First-principles data

| Compound | Method | Remark | Segregation energy from its most stable site in bulk Mo (negative if bound) [eV] |
|---|---|---|---|
| diffusion of W along a Σ9 (221)[1-10] symmetrical tilt grain boundary in body-centred cubic Mo | RPBE | the same calculation in r2SCAN missed its lab check | 0.01 |